crystal & space group & system & functional & remark & result \\
\hline
CuO & P42/mmc & Ge substituting for O, 25% Ge & vdW-DF3-opt1 & - & electronic density of states near the Fermi level (within about 0.4 eV) 0.138 states/eV per atom \\
Au4Ga3Sb3 & P3m1 & In substituting for Au (site 3 of 4), 1 in 12 & AM05 & - & electronic density of states near the Fermi level (within about 0.4 eV) 0.382 states/eV per atom \\
FeMnSe2F2 & Pm & - & r2SCAN+rVV10 & - & electronic density of states near the Fermi level (within about 0.4 eV) 0.464 states/eV per atom; spin polarization near the Fermi level -7.08 %; largest atomic spin magnetic moment 4.104 μ_B \\
MgPtAs & F-43m & neutral As-on-Pt antisite, 48-atom cell & r2SCAN meta-GGA & doubtful & electronic density of states near the Fermi level (within about 0.4 eV) 0.347 states/eV per atom \\
PtSbTe & P213 & - & rev-vdW-DF2 & - & electronic density of states near the Fermi level (within about 0.4 eV) 0.472 states/eV per atom \\
ZnPt6Sb & P4/mmm & neutral vacant Pt site (VPt) (next to 8 Pt and 4 Zn), periodic cell with 32 atoms & r2SCAN meta-GGA & - & electronic density of states near the Fermi level (within about 0.4 eV) 0.497 states/eV per atom \\
Mo5VTi2 & I4/mmm & Ta substitutional on vanadium (Ta_V), site fraction 1/4 & BLYP & - & electronic density of states near the Fermi level (within about 0.4 eV) 1.005 states/eV per atom \\
AgAu4Nb & P4/mmm & neutral vacant Ag site (VAg), periodic cell with 24 atoms & optB88-vdW & - & electronic density of states near the Fermi level (within about 0.4 eV) 0.504 states/eV per atom \\